Compound, Space group, Case, Theory, Remark, "Direct multiphonon-emission cross section for conduction-band electron capture at 300 K, q = 0 [cm²]"
HfSiO4, I41/amd, "Si on Hf's site, net spin 0 μB at charge 0 and 1 μB at charge -1", HISS + one-dimensional multiphonon theory with HSE06 coupling, "from an extrapolated curve; such values missed their lab check badly, and real capture can be far faster", 4.7e-15